Simulation summary

non-crystalline Ta2O5, reaction Ta-O + HF → Ta-F + H-O of one molecule with one Ta-O bond, at one 1.84 Å bond picked as typical, with the attacked Ta bonded to 6 O, and the leaving O to 2 Ta at an angle of 145° to the bond | rev-vdW-DF2 on r2SCAN+rVV10 geometries (remark: the same calculation in r2SCAN+rVV10 missed its lab check on reaction energies; a learned potential made the glass; other bonds change too; the search is unsure in glasses with a metal; the attacked bond doesn't fully break) | Δ_rE relative to the infinitely separated molecule and glass, negative if exoergic 0.18 eV
reaction Ru(PhEt)(chd)* → Ru(cyclo[CH2CHCHCHCHCH])(PhEt)* + H* on Ru(10-15), PhEt: ethylbenzene, chd: 1,3-cyclohexadiene | r2SCAN+rVV10//rev-vdW-DF2 (remark: this method puts whole depositions too far uphill; a bond is so stretched that an adsorbate may be little more than its pieces) | Δ_rE for separately adsorbed species -0.52 eV